r2SCAN-L run on Pt5PdTe12 in C2/m, monoclinic finished: near-Fermi-level density of states (DOS, window half-width ≈ 0.4 eV) = 0.364 states/eV per atom
HSE06 run on FePt3Ga in C2/c, monoclinic, (100) slab, 4.4 Å film finished: magnetization M = 0.8 μB per atom